Calculated properties

Crystal & Symmetry & Theory & Density of states effective mass of holes calculated with the HSE06 hybrid functional [m_0] \\
\hline
tetragonal Ga$_2$InTlSe$_4$ & I422 & HSE06 with spin-orbit coupling where it matters, at 300 K & 1.05 \\